First-principles data

r2SCAN meta-GGA gives BiInCs2Br4Cl2 in I4/mmm (remark: doubtful: it includes the strain energy of another functional's geometry) a ΔH_mix relative to Cs2InBiCl6 (Fm-3m) and Cs2InBiBr6 (Fm-3m) of 1.497 meV per atom.
PBE+SOC predicts that BiInCs2Br5Cl in I4mm (remark: doubtful: it includes the strain energy of another functional's geometry) has a ΔH_mix relative to Cs2InBiCl6 (Fm-3m) and Cs2InBiBr6 (Fm-3m) of 1.079 meV per atom.
PBE+D3(BJ) predicts that BiInCs2BrCl5 in I4mm (remark: doubtful: it includes the strain energy of another functional's geometry) has a ΔH_mix relative to Cs2InBiCl6 (Fm-3m) and Cs2InBiBr6 (Fm-3m) of 2.864 meV per atom.